{"formula": "LaNO4", "sg": "#59", "xc": "r2SCAN shifted to the HSE06 gap", "direct-transition absorption onset at α = 1 × 10⁴ cm⁻¹ [eV]": 4.67, "calculated absorption onset energy minus bandgap [eV]": 0.45, "direct-transition absorption onset at α = 10 × 10⁴ cm⁻¹ [eV]": 4.80, "direct-transition absorption coefficient α(589 nm) [per μm]": 0.00, "maximum theoretical PV efficiency for a 0.5-micrometer-thick absorber (direct absorption only) [%]": 0.0}